rhombohedral copper stannate (CuSnO3) [R-3, no. 148]
functional: MACE-MPA-0 (machine-learned potential)
elastic stiffness coefficient c11: 216.3 GPa
elastic stiffness coefficient c12: 157.2 GPa
elastic stiffness coefficient c13: 95.69 GPa
elastic stiffness coefficient c33: 184.9 GPa
elastic stiffness coefficient c44: -11.26 GPa